{"compound": "Ni3ZnN", "space_group": "Pm-3m", "system": "on the lattice of Mn3ZnN", "method": "PBE", "net magnetization [μ_B/atom]": 0.00}
{"compound": "IrCu2Al6", "space_group": "I4/mmm, tetragonal", "system": "at 3 GPa", "method": "LDA", "near-Fermi-level density of states (DOS, window half-width ≈ 0.2 eV) [states/eV per atom]": 0.326}
{"compound": "Mg2GeSiN4", "space_group": "Pc, monoclinic", "system": "-0.75% uniaxial strain along [010]", "method": "PET-OMat-S (machine-learned potential)", "cell volume per atom [Å3/atom]": 11.4}
{"compound": "Ga3AlAs4", "space_group": "Pm, monoclinic", "system": "-1% biaxial strain in the (001) plane", "method": "PET-OMAD-S (machine-learned potential)", "cell volume per atom [Å3/atom]": 22.4}